First-principles data

[r2SCAN] La4AgAuN in Cmcm: resistivity times mean free path along worst axis = 54.1 ×10⁻¹⁶ Ω m²
[r²SCAN+rVV10] ZrGeF6 in P2/c: formation energy = -3.37 eV per atom